HSE12s run on Co2PtNi [I4/mmm], (100) slab, 5.4 Å thick film (remark: doubtful: the cells may be in different spin or electronic states, so their differences needn't come from the stated change) finished: work function = 4.38 eV
r2SCAN run on HfZrGe2 [R-3m] finished: a = 3.854 Å, c-axis lattice parameter = 18.82 Å
r2SCAN run on Ir8Ni3 [C2/m], (100) slab, 8.1 Å thick film finished: surface energy γ = 3.16 J/m2
HSE06 run on Ti2AlN MAX phase, Pb-on-Ti substitution (Pb_Ti), substitution level 1/16 finished: energy of substitution = 5.35 eV
HSE06 run on BaIr [P6_3/mmc], (10-10) slab, 11.3 Å thick film (remark: doubtful: it includes the strain energy of another functional's geometry) finished: surface energy γ = 0.71 J/m2
rev-vdW-DF2+SOC run on Ce6Ge3Br4Cl2 [C2/m] finished: maximum atom-resolved spin moment = 0.775 Bohr magnetons, highest atom-resolved orbital moment mL in absolute value = 0.665 Bohr magnetons, Ce2GeBr2–Ce2GeCl2 mixing energy (P-3m1 endmembers as reference) = 2.502 meV/atom
PET-OMat-S (machine-learned potential) run on A15 W3Si [Pm-3n] finished: volume per atom = 15.1 A^3/atom
BEEF-vdW run on Au3Ag7Zn [P3], Cu substituting for Au, 1 in 9 (remark: doubtful: it includes the strain energy of another functional's geometry) finished: energy of substitution = 0.35 eV
HSE06 run on BeAg2SnSe4 [I-4], (100) slab, 5.9 Å thick film finished: theoretical band gap = 0.38 eV
r²SCAN+SOC run on Nb2GaC [R-3m], In-on-Ga substitution (In_Ga), substitution level 1/7 finished: energy of substitution = 0.38 eV
r2SCAN run on B4AlSb2PAs2 [Imm2] finished: volume per atom = 16.8 A^3/atom
PET-MAD-S 1.6 (machine-learned potential) run on Ag2Sn3SiAs6 [P1] finished: polycrystalline shear wave velocity = 1.967 km/s, elastic-constant Debye temperature TD = 220.4 K
HSEsol run on Au3In3Sb [R-3], (0001) slab, 11.2 Å thick film finished: work function = 4.31 eV
mBEEF run on YNi2Cu4 [I4/mmm], (101) surface, 3.8 Å film finished: work function = 4.67 eV
WC run on La3TiAlS7 [P6_3], Sn-on-Al substitution (Sn_Al), substitution level 1/4 (remark: doubtful: it includes the strain energy of another functional's geometry) finished: energy of substitution = 2.84 eV
SOGGA run on V8N [P4_2/mnm], (100) slab, 17.2 Å thick film (remark: doubtful: it includes the strain energy of another functional's geometry) finished: surface energy γ = 3.09 J/m2
PBEsol run on Ba2Au [I4/mmm], neutral Ba self-interstitial (Ba_i), supercell size: 27 atoms finished: near-Fermi-level density of states (DOS, window half-width ≈ 0.4 eV) = 0.902 states/eV per atom
LDA run on YSc2Hf3C3N3 [Cm] finished: near-Fermi-level density of states (DOS, window half-width ≈ 0.4 eV) = 0.137 states/eV per atom
HSE06 run on BaSr2Au6, (10-10) film, about 7 Å thick ({11-20} on the underlying hexagonal axes), with Ag for the outermost Au finished: theoretical band gap = 0.00 eV
HSE06 run on HfTi2SiC4 [P3m1] finished: a = 3.366 Å, c-axis lattice parameter = 10.54 Å, crystal density = 5.622 g/cm^3, mean nearest-neighbour (NN) spacing = 1.980 Å, minimum nearest-neighbour distance = 1.848 Å
MACE-MPA-0 (machine-learned potential) run on K2PdO2 [Cmc2_1], neutral O-site vacancy (V_O) (7-fold site), 30-atom cell, μi = μi(pure element) finished: formation energy = 3.42 eV
PBEsol run on TiCo2Al2 [R3m], (11-20) slab, 4.1 Å thick film finished: mean nearest-neighbour (NN) spacing = 2.317 Å, slab thickness d between the centres of the outermost atoms = 3.109 Å, minimum nearest-neighbour distance = 2.165 Å
PBEsol run on Sn8Ge2S9Se [P1], neutral Ge-on-S antisite (site 7 of 9), 40-atom cell, from the pure elements finished: formation energy = 1.82 eV
vdW-DF-cx run on Ba2CoN2 [C2/m], (010) slab, 11.2 Å thick film finished: magnetic moment per atom = 0.22 Bohr magnetons per atom
HSE12 run on 2H-AgAlO2 finished: theoretical largest energy gap near the Fermi level = 3.393 eV, theoretical highest occupied to lowest unoccupied eigenvalue gap = 3.393 eV [experiment: AgAlO2 (β, cristobalite type): band gap 2.95 eV]
EAM (force field) run on AuAg8 [I4/mmm], (100) slab, 12.9 Å thick film finished: surface energy γ = 1.05 J/m2
PET-MAD-S 1.6+D3(BJ) (machine-learned potential) run on BeZnSe2 [Pmc21], neutral Se vacancy (site 2 of 2), 32-atom cell, from the pure elements finished: formation energy = 3.90 eV
PBEsol run on Co2HfSi2 [I4/mmm], Zn-on-Co substitution (Zn_Co), substitution level 1/10 finished: energy of substitution = 1.74 eV
r²SCAN+D3(BJ) run on Heusler ScCu2Ga [Fm-3m] finished: near-Fermi-level density of states (DOS, window half-width ≈ 0.4 eV) = 0.322 states/eV per atom
LDA run on Rb2SiH5F [I4mm], (100) slab, 5.7 Å thick film finished: theoretical band gap = 2.38 eV
PBEsol run on V3W3Mo [P-1], Fe substituting for Mo, 1 in 4 finished: near-Fermi-level density of states (DOS, window half-width ≈ 0.4 eV) = 0.681 states/eV per atom
PBEsol run on Zr6PtGe2 [P31m], neutral Zr-site vacancy (V_Zr) (4-fold site), supercell size: 27 atoms finished: near-Fermi-level density of states (DOS, window half-width ≈ 0.4 eV) = 0.939 states/eV per atom